Computed values

gaseous InH2Br, name: bromodihydridoindium | binary-encounter-Bethe (BEB) theory on G0W0 levels//ωB97X-D3(BJ) (remark: this method missed its lab check) | maximum total electron-impact ionization cross section: 9.57 Å²
single N atom inserted into amorphous Mo2C, mean over cells, at the most stable site | DFT (r2SCAN) (remark: a most stable site has a host atom moved to another place, and a lower one may have been missed; a learned potential made the glass) | r_min from N to the host: 2.05 Å | nitrogen coordination number: 5.7
amorphous In-Zn oxide (In:Zn = 2:1), O atom (bonded to 2 In and 2 Zn at 1.97 to 2.41 Å), defect-free, quenched sample 5 | DFT (r2SCAN) (remark: such values missed their lab check; a learned potential made the glass) | ¹⁷O C_Q: -2.48 MHz | EFG asymmetry parameter η: 0.57
2H-AlN, Mg_{Al}-Va_{Al} associate, net spin 3 μB at charge -1 and 2 μB at charge -2 | DFT (r2SCAN) (remark: the spin is unsure; the pair isn't bound at some charges) | ΔQ in the one-dimensional configuration coordinate diagram (-1/-2): 0.91 amu^½ Å | maximum displacement of any atom between the q = -1 and q = -2 geometries: 0.08 Å
ZnTe [F-43m], undissociated screw dislocation with interstitial H at its core,, Burgers vector 1/2⟨110⟩, line along ⟨110⟩, lowest core structure found, one defect per 17.3 Å of line | HSE06 on r²SCAN geometries (remark: not checked against measurements) | thermodynamically stable defect charge state at the core, midgap Fermi level: -1 e | lowest-formation-energy charge state in the bulk crystal, E_F at midgap: 1 e | charge transition level ε(+1/-1) at the dislocation core, relative to the bulk VBM: 0.85 eV | bulk defect level (+1/-1) above E_v: 1.14 eV
reaction Cu(hfac)(cod)* → Cu(hfac)* + cod* on Al-terminated θ-CuAl2(001) precovered with 13.7 H per nm², 1.83 nm² cell, cod: 1,5-cyclooctadiene, hfac: hexafluoroacetylacetonate | harmonic transition-state theory on r²SCAN+rVV10//rev-vdW-DF2 (remark: the same calculation in rev-vdW-DF2 missed its lab check on clean surfaces' barriers; the barrier may be too high, as the path starts above the reactants' lowest state; the surface itself rearranges; the layer rearranges into a higher form than its reference, and a lower one may exist; may include a further rebuilding of the surface; the path may rise further; any barrier to entering the layer is left out; only an estimate, as no saddle converged; may be too fast, as any rise to the separated fragments isn't counted; further bonds break past the saddle) | base-10 logarithm of the reaction probability per incident gas molecule at 300 °C, if not blocked by the layer: 0.0
six-coordinated surface site of ScF3(100), reaction Sc(NH3)* + 3 F* → Sc vacancy + ScF3(NH3)(g) at a top Sc atom (originally bonded to 6 F), 1.62 nm² cell | HSE06-D3(BJ)//r²SCAN+rVV10 (remark: not checked against measurements; a state may be metastable; includes a rearrangement of the surface; the vacancy's form may be peculiar to r2SCAN+rVV10) | etch product desorption energy: 4.88 eV
amorphous InGaO_x (In/Ga = 1/2), O atom (bonded to 3 Ga; 3.70 Å from the defect) at interstitial H (charge -1; as a hydroxyl; nearest metals Ga at 2.4 Å, Ga at 2.6 Å, In at 2.6 Å, Ga at 2.7 Å and In at 3.0 Å) | DFT (r2SCAN) (remark: such values missed their lab check; a learned potential made the glass; metals trap two of the electrons, and in HSE06 such forms are almost never as stable as charge +1) | ¹⁷O C_Q: 6.12 MHz | EFG asymmetry parameter η: 0.22